Simulation summary

With r²SCAN, we obtain for MoW7 in P-4m2, No. 115 (-1% uniaxial strain along [110]) a strain energy per atom of 1.669 meV per atom and a σ (uniaxial, tension positive) of -3.246 GPa.
With PBEsol, we obtain for C40 WSi2 (-1% biaxial strain in the (11-20) plane) a strain energy per atom of 4.619 meV per atom and a mean in-plane stress (negative in compression) of -5.599 GPa.
Calculations on InAgBr2 in P-3m1, No. 164 (+1.5% biaxial strain in the (0001) plane) with MACE-MPA-0 (machine-learned potential) yield a strain energy per atom of 1.057 meV per atom and a mean in-plane stress (negative in compression) of 0.357 GPa.
With LDA, we obtain for In2ZnS4 in Fd-3m, No. 227 (-0.8% uniaxial strain along [111]) a strain energy per atom of 0.508 meV per atom and a σ (uniaxial, tension positive) of -0.916 GPa.
Calculations on Sr2TiSnO6 in I4/m (-4.5% biaxial strain in the (100) plane, other dimensions held) with PBEsol yield a strain energy per atom of 75.86 meV per atom and a mean in-plane stress (negative in compression) of -23.71 GPa.
With CHGNet 0.3.0+D3(BJ) (machine-learned potential), we obtain for rutile SnO2 in P42/mnm, No. 136 (+1.5% uniaxial strain along [001]) a strain energy per atom of 1.853 meV per atom and a σ (uniaxial, tension positive) of 3.293 GPa.
Calculations on Sn2NiCo2S2 in C2/m, No. 12 (-2.25% biaxial strain in the (001) plane) with MACE-MPA-0 (machine-learned potential) yield a strain energy per atom of 9.974 meV per atom and a mean in-plane stress (negative in compression) of -4.708 GPa.
Calculations on Ga4TeSe2S in P3m1, No. 156 (+3% biaxial strain in the (0001) plane) with PET-MAD-S 1.6+D3(BJ) (machine-learned potential) yield a strain energy per atom of 14.40 meV per atom and a mean in-plane stress (negative in compression) of 2.955 GPa.
With PET-MAD-S 1.6+D3(BJ) (machine-learned potential), we obtain for rhombohedral GaLaO3 in R-3c (+2.4% biaxial strain in the (0001) plane) a strain energy per atom of 14.98 meV per atom and a mean in-plane stress (negative in compression) of 8.324 GPa.
With MACE-MPA-0 (machine-learned potential), we obtain for AlGaCu2Se4 in I-4, No. 82 (-0.5% uniaxial strain along [001]) a strain energy per atom of 0.076 meV per atom and a σ (uniaxial, tension positive) of -0.213 GPa.
With SevenNet-0 (machine-learned potential), we obtain for TiHfPb2O6 in Fm-3m, No. 225 (-2.4% uniaxial strain along [110]) a strain energy per atom of 4.211 meV per atom and a σ (uniaxial, tension positive) of -4.409 GPa.
Calculations on a 2D sheet of PtSn2S4Se2 (-0.8% biaxial strain in its plane) with r²SCAN yield a strain energy per atom of 1.561 meV per atom and an average in-plane stress σ_2D (+ tensile, − compressive) of -0.819 N/m.
With PET-OMAD-S (machine-learned potential), we obtain for SnAlLi5Ag in R3m, No. 160 (-0.8% uniaxial strain along [0001]) a strain energy per atom of 0.305 meV per atom and a σ (uniaxial, tension positive) of -0.723 GPa.
Calculations on a 2D sheet of CrAsSe4 (+1.5% biaxial strain in its plane) with SevenNet-0 (machine-learned potential) yield a strain energy per atom of 2.352 meV per atom and an average in-plane stress σ_2D (+ tensile, − compressive) of 0.636 N/m.
With PBEsol, we obtain for HfC in R3m, No. 160 (+1.2% biaxial strain in the (11-20) plane) a strain energy per atom of 2.202 meV per atom and a mean in-plane stress (negative in compression) of 2.029 GPa.
Calculations on GeSn3Si2N8 in C2 (-1.5% biaxial strain in the (001) plane) with SevenNet-l3i5 (machine-learned potential) yield a strain energy per atom of 5.137 meV per atom and a mean in-plane stress (negative in compression) of -4.307 GPa.